Simulation summary

Compound	System	Functional	Remark	Zero-field out-of-plane polarisation of the structure at the centre of the film [μC/cm2]
a shorted capacitor of tetragonal (P4mm) PbZr0.5Ti0.5O3 (001) between Cr(001) electrodes	17 cation planes thick, ending in PbO, ordered alloy, bcc Cr strained to fit the film, abrupt single-domain model	r2SCAN+rVV10	not checked against measurements; a band edge is near the Fermi level in r2SCAN+rVV10, so carriers may spill into the film	86.6